compound & system & functional & remark & result \\
\hline
the gas-phase reaction SiF3(NHtBu) → SiF3(NH2) + Me2C=CH2 & - & PBE0-D3(BJ) & not checked against measurements & reaction enthalpy at 298 K 71.8 kJ/mol; reaction entropy at 298 K and 1 bar 185 J/(mol K) \\
the gas-phase reaction Ir(MeCp)(chd) + H2 → IrH(chd) + MeCpH & chd: 1,3-cyclohexadiene & r²SCAN-D4//PBE0-D3(BJ) & not checked against measurements & reaction enthalpy at 298 K 236.0 kJ/mol \\
gas-phase reaction Si(CH3)3(OCH3) + Si(NH2)(OSiH3)3 → Si(CH3)3(NH2) + Si(OCH3)(OSiH3)3 & second reactant: a molecular model of an amino group on oxide; surface modeled: silicon oxynitride & PW6B95-D3(BJ)//ωB97X-D3(BJ) & not checked against measurements & reaction enthalpy at 298 K 3.0 kJ/mol \\
gas-phase reaction Al(acac)Cl2 → AlCl2 + acac & acac: acetylacetonate & CCSD(T)//PBE0-D3(BJ) & not checked against measurements & reaction enthalpy at 298 K 586.2 kJ/mol \\